{"formula": "Se3 Sr1 Te1", "sg": "Pnma", "xc": "r²SCAN+rVV10", "energy above hull [meV/atom]": 63, "cohesive energy [eV/atom]": 3.44, "density [g/cm³]": 5.09, "formation energy with spin-orbit coupling [eV/atom]": -0.924}
{"formula": "C15H11NO2", "sg": "P2_1", "xc": "r²SCAN+rVV10", "formation energy [eV per atom]": -0.1}
{"formula": "C12H34N2Nd2O26P4", "sg": "P-1", "xc": "r²SCAN+rVV10", "nearest neighbours (H–O) [Å]": 0.97, "nearest neighbours (N–H) [Å]": 1.05, "nearest neighbours (H–C) [Å]": 1.09, "nearest neighbours (C–O) [Å]": 1.24, "nearest neighbours (P–O) [Å]": 1.50, "nearest neighbours (Nd–O) [Å]": 2.37}
{"formula": "CsCeCrO4", "sg": "Imma", "xc": "r²SCAN+U", "site moments (Ce) [μB]": 0.11, "site moments (Cr) [μB]": 2.50}
{"formula": "Ca1 In4 Mg1 Ni2", "sg": "Amm2", "xc": "r²SCAN", "states at the Fermi level [per eV per atom]": 0.39}
{"formula": "Fe1 Ni3 Pd1", "sg": "P-1", "xc": "HSE", "calculated band gap [eV]": 0.0}
{"formula": "C1 Sc1 Sn1 Ti2", "sg": "P4/mmm", "xc": "r²SCAN", "quadrupole coupling size (Ti) [MHz]": 75.6, "highest NQR line (Ti) [MHz]": 16.2, "field gradient Vzz (Sn) [×10²¹ V/m²]": 4.24, "field gradient's asymmetry (Sn)": 0.01, "field gradient Vzz (C) [×10²¹ V/m²]": 0.86, "field gradient's asymmetry (C)": 0.36}
{"formula": "Ge3 Ir2 Te3", "sg": "R-3", "xc": "r²SCAN", "mean Bader basin volume (Ge) [Å³]": 18.1, "mean Bader basin volume (Ir) [Å³]": 21.4, "mean Bader basin volume (Te) [Å³]": 28.1}
{"formula": "Ba1 Li1 Sc1 Se3", "sg": "Cmcm", "xc": "r²SCAN", "hole mass (along c) [m_e]": 0.26, "hole mass (along a) [m_e]": 0.90, "hole mass (along b) [m_e]": 1.7}
{"formula": "C2 Ca1 Ru2", "sg": "Fddd", "xc": "r²SCAN", "states at the Fermi level per eV per atom of its element (Ca 3d)": 0.11, "states at the Fermi level per eV per atom of its element (Ru 4d)": 0.23, "states at the Fermi level per eV per atom of its element (C 2p)": 0.083}
{"formula": "P6 Pu5 Y1", "sg": "C2/m", "xc": "r²SCAN", "magnetisation [T]": 1.03, "spin polarisation at Fermi level [%]": 90}
{"formula": "Ca2 Ge1 Pd6", "sg": "P-3m1", "xc": "r²SCAN", "permittivity at 633 nm (ε1)": -1.0, "permittivity at 633 nm (ε2)": 18}
{"formula": "As2 Mo1 O7", "sg": "P2_1/c", "xc": "r²SCAN+U+rVV10", "bulk modulus [GPa]": 30}
{"formula": "Hf1 Rh5 Ta2", "sg": "Pbam", "xc": "r²SCAN", "electrons per atom (filled shells, Hf 5d)": 2.9, "band centre from the Fermi level (filled shells, Hf 5d) [eV]": -3.32, "electrons per atom (filled shells, Ta 5d)": 3.7, "band centre from the Fermi level (filled shells, Ta 5d) [eV]": -3.56, "electrons per atom (filled shells, Rh 4d)": 8.2, "band centre from the Fermi level (filled shells, Rh 4d) [eV]": -3.35}
{"formula": "B3 Sc1 Ti1", "sg": "Cmcm", "xc": "r²SCAN", "permittivity at 633 nm (ε1)": 7.1, "permittivity at 633 nm (ε2)": 15}
{"formula": "Y2Al", "sg": "Pnma", "xc": "r²SCAN", "absorption of a small sphere in water (400 to 700 nm) [μm²/μm³]": 18, "absorption of a small sphere in water (700 to 1350 nm) [μm²/μm³]": 5.6}